First-principles data

DFT (LDA) run on wurtzite Al0.75Sc0.25N with Y on 16.7% of the cation sites, (0001) film at +3% biaxial strain, one quasi-random Al28Sc12Y8N48 cell (remark: not checked against measurements) finished: lattice constant a = 3.435 Å, lattice constant c = 4.724 Å
hybrid DFT (HSE06) run on w-GaN:Sc with Sc at 4.17% of cation sites, no applied stress, one SQS realization with cell contents Ga46Sc2N48 finished: lattice constant a = 3.198 Å, lattice constant c = 5.187 Å